Simulation summary

Ba₈As₅F (I-4) / r²SCAN+rVV10 / energy separation ΔE to the next valence band 0.00 eV
Y₄CoGa₁₂ (Im-3m) / r2SCAN meta-GGA / main component Vzz of the EFG tensor at Y 3.58 ×10²¹ V/m² / quadrupole asymmetry parameter for yttrium 0.00 / main component Vzz of the EFG tensor at Co 0.00 ×10²¹ V/m²
CuAu₅ (Cmmm) / r2SCAN meta-GGA / Cu 3d electron count per atom (filled states) 9.8 / normalized first moment of the occupied Cu 3d projected density of states about EF -2.30 eV / Au 5d electron count per atom (filled states) 9.8 / normalized first moment of the occupied Au 5d projected density of states about EF -4.47 eV
SrTaNbIr₂ (I-4m2) / r2SCAN meta-GGA / reflectance (λ = 450 nm) 46 % / reflectance (λ = 550 nm) 41 % / reflectance (λ = 633 nm) 43 % / reflectance (λ = 650 nm) 43 %
BaTi₄N₆ (Cmcm) / r2SCAN meta-GGA / bulk modulus B0 202 GPa
Sc₂WRh₅B₂ (P4/mbm) / r2SCAN meta-GGA / main component Vzz of the EFG tensor at B -0.36 ×10²¹ V/m² / quadrupole asymmetry parameter for boron 0.47 / B NQCC (absolute value) 0.354 MHz / highest-frequency B NQR line 0.183 MHz
C₄H₆CaN₆O₈P₂ (P2₁/c) / r²SCAN+rVV10 / heat of formation -1.18 eV per atom
Ti₂IrPdCu₂Ga₂ (P-4m2) / r2SCAN meta-GGA / reflectance (λ = 450 nm) 41 % / reflectance (λ = 550 nm) 48 % / reflectance (λ = 633 nm) 55 % / reflectance (λ = 650 nm) 55 %
Sr₆Mg₂P (P2₁/c) / r2SCAN meta-GGA / computed bandgap 0.00 eV
CsMnUS4 (P21/m) / r²SCAN+rVV10 / computed band gap with SOC 0.00 eV
Y₃MgC₄ (Immm) / r2SCAN meta-GGA / 400–700 nm absorption cross section per volume of a sphere in water in the small-particle limit 25 μm²/μm³ / 700–1350 nm absorption cross section per volume of a sphere in water in the small-particle limit 8.1 μm²/μm³
C₂₆H₂₈N₆O₄S₂ (P-1) / HSE06 hybrid DFT / computed bandgap 3.80 eV
Sr₃Pd₃Al₈ (Immm) / r2SCAN meta-GGA / mean Bader charge on strontium atoms 1.34 e / mean Bader charge on palladium atoms -2.41 e / mean Bader charge on aluminum atoms 0.40 e
SrAl₂As₂O₇ (R32) / HSE06 hybrid DFT / computed bandgap 5.62 eV
CoTaTe₂ (P2₁/c) / r²SCAN+rVV10 / ρλ product along the least favorable axis 222 ×10⁻¹⁶ Ω m²
LaMg2Bi2 (P-3m1) / r²SCAN+rVV10 / mean ε2 over 800–2500 nm (interband only, no Drude term) 7.0
schuetteite (Hg₃O₂(SO₄)) (P3₁) / r²SCAN + SOC / valence-band spin splitting 9 meV / spin-splitting coefficient αVB 0.14 eV Å / energy separation of the spin-split conduction bands 0.00 meV
Cs₃ZnF₅ (I4/mcm) / r²SCAN shifted to the HSE06 gap / refractive index extrapolated to infinite wavelength 1.51 / electronic contribution to the dielectric constant 2.27 / refractive index n (λ = 589 nm) 1.52 / static electronic birefringence 0.002 / 589 nm birefringence 0.002 / Abbe number Vd 79
La₄SnTe₃ (I4/mmm), 119Sn Mössbauer spectrum / r²SCAN+rVV10 / isomeric shift of Sn referred to CaSnO₃ or SnO₂ 1.97 mm/s / quadrupolar splitting for Sn 0.31 mm/s / main component Vzz of the EFG tensor at Sn -3.76 ×10²¹ V/m² / quadrupole asymmetry parameter for tin 0.00
Ir₂Ta₉S₆ (P-62m) / r2SCAN meta-GGA / ε2 at 0.5 eV excluding the intraband (Drude) term 47 / ε2 at 0.75 eV excluding the intraband (Drude) term 38 / ε2 at 1 eV excluding the intraband (Drude) term 24 / ε2 at 1.25 eV excluding the intraband (Drude) term 20 / ε2 at 1.5 eV excluding the intraband (Drude) term 20 / ε2 at 2 eV excluding the intraband (Drude) term 21
Sc₄Ru₂GaSn (R-3m), 99Ru Mössbauer spectrum / r2SCAN meta-GGA / Ru isomer shift δ (vs. Ru metal) -0.08 mm/s / quadrupole coupling eQV_zz at the Ru site -0.02 mm/s / main component Vzz of the EFG tensor at Ru -0.28 ×10²¹ V/m² / quadrupole asymmetry parameter for ruthenium 0.00
Sr6Ir5O15 (R32) / r²SCAN shifted to the HSE06 gap / refractive index extrapolated to infinite wavelength 2.68 / electronic contribution to the dielectric constant 7.18 / static electronic birefringence 1.383 / 589 nm birefringence 6.684 / threshold energy for direct absorption of 1 per micrometer 1.47 eV / computed absorption onset relative to the band gap 0.07 eV
NH4Fe(SO4)2 (R3) / HSE06 hybrid DFT / highest Fe on-site moment magnitude within atom-centered spheres 4.12 μ_B
MnNiPdAu (I-4m2) / r2SCAN meta-GGA / Ni NQCC (absolute value) 9.14 MHz / highest-frequency Ni NQR line 4.57 MHz / main component Vzz of the EFG tensor at Pd 2.42 ×10²¹ V/m² / quadrupole asymmetry parameter for palladium 0.00 / Pd NQCC (absolute value) 38.6 MHz / highest-frequency Pd NQR line 11.6 MHz
Gd₃Rh₂Ag (P4/mmm) / r2SCAN meta-GGA / ρλ product along the least favorable axis 18.5 ×10⁻¹⁶ Ω m² / spin polarization of the current -6 %
NaAlBr₄ (Pnma) / r²SCAN+rVV10 / hole mass parallel to the c-axis 2.6 mₑ / hole effective mass along the b axis 3.1 mₑ / effective hole mass parallel to a 7.2 mₑ
C2H9FeNO7P2 (P-1) / r²SCAN+U+rVV10 / bulk modulus divided by modulus of rigidity 1.95 / speed of sound (longitudinal) 5.29 km/s / transverse speed of sound 2.92 km/s / average sound velocity 3.26 km/s / TD 468 K / glass limit of κ_lat 1.4 W m-1 K-1
Nb₅Bi₄ (I4/m) / r2SCAN meta-GGA / ε2 at 3 eV excluding the intraband (Drude) term 18 / ε2 at 5 eV excluding the intraband (Drude) term 12
Ti6IrZn5 (Cmmm) / r2SCAN meta-GGA / first-neighbor distance r(Ti–Ir) 2.67 angstrom / first-neighbor distance r(Ti–Zn) 2.69 angstrom
La₂AuAl₇ (P-4m2) / r2SCAN meta-GGA / ε2 at 0.5 eV excluding the intraband (Drude) term 79 / ε2 at 0.75 eV excluding the intraband (Drude) term 58 / ε2 at 1 eV excluding the intraband (Drude) term 44 / ε2 at 1.25 eV excluding the intraband (Drude) term 40 / ε2 at 1.5 eV excluding the intraband (Drude) term 36 / ε2 at 2 eV excluding the intraband (Drude) term 30
SrAlB₃O₆F₂ (P2₁/c) / r2SCAN meta-GGA / bulk modulus divided by modulus of rigidity 1.79 / speed of sound (longitudinal) 5.97 km/s / transverse speed of sound 3.38 km/s / average sound velocity 3.76 km/s / TD 497 K / glass limit of κ_lat 1.4 W m-1 K-1
Sc4AuC2S (P-6m2) / r2SCAN meta-GGA / real part of the dielectric constant at a wavelength of 633 nm 19 / Im(ε) at 633 nm 15